DFT results

Q: What does OFR2 give for rhombohedral CaRb2Se2O8 (R-3m, no. 166) (lattice fixed to that of Rb2PbSe2O8) (remark: doubtful)?
A: The harmonic mean of the directional hole effective masses is 5.119 m_0.

Q: What does optB86b-vdW give for triclinic C7H10NO5P (P-1, no. 2) (remark: doubtful)?
A: The harmonic mean of the directional hole effective masses is 3.023 m_0.

Q: What does HSE03 give for 3R-CuScO2 (remark: doubtful)?
A: The harmonic mean of the directional hole effective masses is 3.546 m_0.

Task: estimate the DFT-r2SCAN result for monoclinic AuSrO2 (C2/m, no. 12) (remark: doubtful).
Answer: harmonic mean of the directional hole effective masses 1.456 m_0

Task: estimate the DFT-PBEsol result for rhombohedral ordered PbS0.2Te0.8 (R-3m, no. 166).
Answer: harmonic mean of the directional hole effective masses 0.109 m_0 and 50th-percentile optical transition energy 2.043 eV

Q: What does TASK give for Ge2PbS3 (P-3m1)?
A: The harmonic mean of the directional hole effective masses is 0.079 m_0.

Q: What does SOGGA give for monoclinic CdSnPbSe3 (P2_1/m, no. 11)?
A: The harmonic mean of the directional hole effective masses is 0.216 m_0.

Task: estimate the DFT (LDA) result for α-carbon tetrafluoride (C2/c, no. 15) (at a pressure of 4 GPa) (remark: doubtful).
Answer: harmonic mean of the directional hole effective masses 5.633 m_0

Task: estimate the GLLB-SC result for MgHgZnS3 (Imm2).
Answer: harmonic mean of the directional hole effective masses 0.526 m_0

Q: What does TASK give for monoclinic C2H6Zn (P2_1/c, no. 14) (at a pressure of 2 GPa) (remark: doubtful)?
A: The harmonic mean of the directional hole effective masses is 2.070 m_0.

Task: estimate the r2SCAN-L result for BaAl4O7 (C2/c) (remark: doubtful).
Answer: harmonic mean of the directional hole effective masses 1.878 m_0

Q: What does rev-vdW-DF2 give for orthorhombic iodine azide (N3I) (Cmc2_1, no. 36) (at a pressure of 4 GPa)?
A: The harmonic mean of the directional hole effective masses is 3.198 m_0.